Q: What does DFT (PBE) give for KLiTe in P4/nmm, no. 129 (-2% (001) biaxial strain) (remark: without LO-TO splitting)?
A: The highest Γ-point phonon frequency is 334 cm⁻¹.

Task: estimate the PET-OMat-S (machine-learned potential) result for CrMo5N8Zr2 in P2/m, no. 10 (remark: without LO-TO splitting).
Answer: highest Γ-point phonon frequency 579 cm⁻¹